Compound	Case	Method	Remark	Nuclear quadrupole coupling constant of ¹¹B [MHz]
hexagonal BN	V_N-Si_B, at the measured lattice, charge +1, spin 1/2, about C2 symmetry, nucleus: B with 2 N at 1.41 to 1.42 Å, with the most spin, mean of 2 alike	PBEsol on HSE06 geometries	the sign means little, as η is near 1	3.08